Computed values

With DFT (PBEsol), we obtain for a neutral interstitial oxygen atom in MgCd2S2Te (space group P3m1, no. 156) (24-atom cell, from the pure elements) an E_form of -0.9 eV.
With SevenNet-0+D3(BJ) (machine-learned potential), we obtain for a neutral oxygen vacancy (site 2 of 3) in SrGd2Al2O7 (space group I4/mmm, no. 139) (48-atom cell, from the pure elements) an E_form of 6.7 eV.
Calculations on a neutral H interstitial in Mg2FeGa3 (space group P63/mmc) (36-atom cell, from the pure elements) with HSE06 hybrid DFT (remark: doubtful: it includes the strain energy of another functional's geometry) yield an E_form of 0.5 eV.
With BEEF-vdW, we obtain for a neutral niobium vacancy (site 1 of 2) in Nb2WMoSi8 (space group Cmm2, no. 35) (36-atom cell, from the pure elements) (remark: doubtful: it includes the strain energy of another functional's geometry) an E_form of 4.2 eV.
With MS0, we obtain for a neutral yttrium-on-indium antisite (site 2 of 2) in CsYIn2Cl6 (space group R3, no. 146) (30-atom cell, from the pure elements) (remark: doubtful: it includes the strain energy of another functional's geometry) an E_form of -0.4 eV.
With rMS-RPBEl, we obtain for a neutral interstitial boron atom in CoPd8 (space group I4/mmm, no. 139) (27-atom cell, Pd-rich) (remark: doubtful: it includes the strain energy of another functional's geometry) an E_form of -0.5 eV.
Calculations on a neutral silver vacancy (5-fold site) in Ba2MgAg3Sn4 (space group P-4m2, no. 115) (30-atom cell, from the pure elements) with HSE06 hybrid DFT (remark: doubtful: it includes the strain energy of another functional's geometry) yield an E_form of 0.9 eV.
With MACE-MPA-0 (machine-learned potential), we obtain for a neutral tellurium vacancy (site 1 of 3) in Sc5SiTe5 (space group P-1, no. 2) (33-atom cell, from the pure elements) an E_form of 2.7 eV.
Calculations on a neutral nickel-on-arsenic antisite (site 2 of 3) in Ca2Pd3NiAs4 (space group P-4m2, no. 115) (30-atom cell, from the pure elements) with r²SCAN+rVV10 yield an E_form of 0.7 eV.
Calculations on a neutral zirconium vacancy (7-fold site) in Zr5Pb3Te (space group P63/mcm, no. 193) (36-atom cell, from the pure elements) with r2SCAN meta-GGA yield an E_form of 1.3 eV.
Calculations on a neutral manganese-on-calcium antisite in CaMn2NAs (space group Cmcm, no. 63) (30-atom cell, from the pure elements) with DFT (PBEsol) yield an E_form of 3.6 eV.
Calculations on a neutral niobium vacancy (site 3 of 3) in TaNb3W2C3 (space group P3m1, no. 156) (36-atom cell, from the pure elements) with HSE06 hybrid DFT (remark: doubtful: it includes the strain energy of another functional's geometry) yield an E_form of 4.9 eV.
Calculations on a neutral cadmium vacancy (site 2 of 2) in Cd3ZnO4 (space group Cmmm, no. 65) (32-atom cell, from the pure elements) with DFT-LDA (remark: doubtful: it includes the strain energy of another functional's geometry) yield an E_form of 4.5 eV.
With HSE06 hybrid DFT, we obtain for a neutral V vacancy in VMo6 (space group R-3m) (28-atom cell, Mo-rich) (remark: doubtful: it includes the strain energy of another functional's geometry) an E_form of 4.0 eV.
Calculations on a neutral Ta vacancy in TaPd6Bi (space group P4/mmm) (32-atom cell, from the pure elements) with DFT (PBEsol) yield an E_form of 1.9 eV.
With PET-OMAD-S (machine-learned potential), we obtain for a neutral gallium vacancy (site 4 of 6) in InGa6As3Sb4 (space group Imm2, no. 44) (28-atom cell, from the pure elements) an E_form of 3.0 eV.
With r²SCAN+D3(BJ)-ATM, we obtain for a neutral oxygen vacancy (site 5 of 6) in SrBiNO5 (space group P1, no. 1) (32-atom cell, from the pure elements) an E_form of 4.2 eV.
With r2SCAN meta-GGA, we obtain for a neutral iron vacancy (site 2 of 3) in ScFe12 (space group Immm, no. 71) (26-atom cell, Fe-rich) an E_form of 2.1 eV.
With DFT (PBEsol), we obtain for a neutral niobium-on-tantalum antisite (next to 8 Ta) in TiTa5Nb2 (space group I4/mmm, no. 139) (32-atom cell, from the pure elements) an E_form of 0.0 eV.
Calculations on a neutral sulfur vacancy (3-fold site) in a sheet of TiSnSSe3 (36-atom cell, from the pure elements) with DFT (PBEsol) yield an E_form of 1.0 eV.
Calculations on a neutral germanium-on-nitrogen antisite (site 2 of 2) in Zr8Ge2C3N3 (space group P-3m1, no. 164) (48-atom cell, from the pure elements) with DFT (PBEsol) yield an E_form of 4.7 eV.
With SevenNet-0 (machine-learned potential), we obtain for a neutral zirconium vacancy (site 1 of 3) in YZr5Zn6 (space group Immm, no. 71) (24-atom cell, from the pure elements) an E_form of 1.3 eV.
With HSE06 hybrid DFT, we obtain for a neutral barium vacancy (6-fold site) in Ba4NiO6 (space group R-3c, no. 167) (44-atom cell, from the pure elements) (remark: doubtful: it includes the strain energy of another functional's geometry) an E_form of 7.5 eV.
Calculations on a neutral strontium vacancy in Sr2AuZn4Al3 (space group P-4m2, no. 115) (40-atom cell, from the pure elements) with r2SCAN meta-GGA yield an E_form of 3.0 eV.
With OFR2, we obtain for a neutral aluminum-on-gallium antisite in Ti2Ir2Co2GaAl (space group P-4m2, no. 115) (32-atom cell, from the pure elements) (remark: doubtful: it includes the strain energy of another functional's geometry) an E_form of -0.7 eV.
Calculations on a neutral lead-on-sulfur antisite (next to 6 Pb) in BaPb2S3 (space group P-3m1, no. 164) (24-atom cell, from the pure elements) with PET-OMat-S (machine-learned potential) yield an E_form of 3.4 eV.
Calculations on a neutral In vacancy (site 2 of 2) in TlIn4I5 (space group Immm) (30-atom cell, from the pure elements) with DFT (PBEsol) yield an E_form of 0.4 eV.
Calculations on a neutral gallium vacancy (site 4 of 4) in Ga2AlAs2Sb (space group Pm, no. 6) (24-atom cell, from the pure elements) with SCAN+rVV10 (remark: doubtful: it includes the strain energy of another functional's geometry) yield an E_form of 2.4 eV.
Calculations on a neutral Sc-on-Zn antisite in Sc2Zn2Sn (space group P4/mbm) (30-atom cell, from the pure elements) with PET-OMat-S (machine-learned potential) yield an E_form of 1.6 eV.
With SevenNet-l3i5 (machine-learned potential), we obtain for a neutral interstitial oxygen atom in Sr2Pd3InGe4 (space group P-4m2, no. 115) (30-atom cell, from the pure elements) an E_form of -1.8 eV.
Calculations on a neutral Se vacancy (next to 4 Zn) in CdZn3Se2Te2 (space group R3m) (32-atom cell, from the pure elements) with HSE06 hybrid DFT yield an E_form of 3.6 eV.
With HSE06 hybrid DFT, we obtain for a neutral S vacancy in VPdS2 (space group P-6m2) (36-atom cell, from the pure elements) (remark: doubtful: it includes the strain energy of another functional's geometry) an E_form of 3.2 eV.